Simulation summary

* Pt₂Si₂Zr (space group P4/nmm), Zrᵢ⁰, 40-atom supercell, referenced to the pure elements: DFT-r2SCAN (remark: doubtful) ΔEf 3.7 eV
* La2Ir4GeAs3 (space group P-4m2), neutral La vacancy, 30-atom cell, from the pure elements: PET-OMat-S (machine-learned potential) ΔEf 4.2 eV